DFT results

Compound, Space group, Functional, Result
lanthanum zinc oxide (La2ZnO4), "Pnma, No. 62", G₀W₀@r²SCAN, "calculated minimum direct gap minus fundamental gap from G0W0, excluding exciton binding 0.06 eV"
manganese titanium sulfide (MnTi15S32), "Cm, No. 8", r²SCAN, mean atomic volume 20 Å³/atom
copper molybdenum oxide (Cu4Mo5O17), "P-1, No. 2", r²SCAN, O vacancy formation energy E_vac at the surface 3.64 eV
titanium zinc antimonide (Ti6ZnSb), "Pm-3, No. 200", GGA-PBEsol, mean atomic volume 16 Å³/atom